{"formula": "zinc selenide ZnSe", "case": "start: r²SCAN", "measured": "band gap 2.67 eV (zincblende)", "xc": "G₀W₀@r2SCAN", "G0W0-corrected r2SCAN minimum direct band gap [eV]": 2.84, "offset of the smallest direct gap above the band gap in G0W0 starting from r2SCAN [eV]": 0.00}